r²SCAN+rVV10 run on CdI2 [R-3m] finished: average on-site IFC (Cd) = 55 N/m, average on-site IFC (I) = 53 N/m
r²SCAN+rVV10 run on Ga2ZnTe4 [I-42m] finished: average on-site IFC (Zn) = 87 N/m, average on-site IFC (Ga) = 123 N/m, average on-site IFC (Te) = 112 N/m
r²SCAN+rVV10 run on CoN2F2 [P-3m1] finished: average on-site IFC (Co) = 199 N/m, average on-site IFC (N) = 808 N/m, average on-site IFC (F) = 113 N/m
DFT (r2SCAN) run on KLiN2H4S2O6 [P21] finished: average on-site IFC (K) = 38 N/m, average on-site IFC (Li) = 75 N/m, average on-site IFC (N) = 707 N/m, average on-site IFC (H) = 259 N/m, average on-site IFC (S) = 1249 N/m, average on-site IFC (O) = 381 N/m